PdAl5 (I4/mcm) by HSE06 hybrid DFT => computed energy band gap 0.00 eV
In4Sb3P (P-43m) by PET-OMAD-S (machine-learned potential) => polycrystalline shear modulus in the Voigt-Reuss-Hill approximation 19.70 GPa, E_VRH 51.88 GPa, frequency of the highest optical mode at Γ in the computed cell 277.4 cm-1, mixing energy relative to InP and InSb in the F-43m structure 28.14 meV/atom, Poisson's ratio (Hill) 0.317, empirical-model Hv 2.974 GPa
NbFe2In (Fm-3m) by r2SCAN meta-GGA (remark: without LO-TO splitting) => maximum zone-center phonon frequency (no LO-TO splitting) 264 cm-1
YbAg2Si2 (Fmmm) by r2SCAN meta-GGA (remark: doubtful) => density of states within about 0.4 eV of the Fermi energy 2.358 states/eV per atom, frequency of the highest optical mode at Γ in the computed cell 482.8 cm-1
B2 NiMn (Pm-3m), -1.6% uniaxial strain along [110] by HSE06 hybrid DFT => net magnetic moment μ 2.50 μB per atom
Zn2Hg2SeS3 (P1) by HSE06 hybrid DFT (remark: without LO-TO splitting) => maximum zone-center phonon frequency (no LO-TO splitting) 334 cm-1
CaAu2Ag2 (I4/mmm) by HSE06 hybrid DFT => computed energy band gap 0.00 eV
Cd2SnSiAsSb3 (P1) by r2SCAN meta-GGA (remark: doubtful: the gap is so narrow that the bands may be inverted) => electron band mass 0.03 m_0